Simulation summary

compound; space group; functional; result
RhAl₃; P4/nmm; r²SCAN; volume 14.9 Å³/atom
Cs₂Rb₂AuBr₃; Cmmm; r²SCAN+D3(BJ); formation energy -1.66 eV/atom